compound	space group	functional	E_f [eV/atom]
Ba3Sr2As4	Cmc21	r²SCAN	-1.34
Fe(OH)Cl	I-4	r²SCAN	-1.10
Zr2H3	Ia-3d	GGA-PBEsol	-0.55
LuNi2Al	F-43m	r²SCAN	-0.14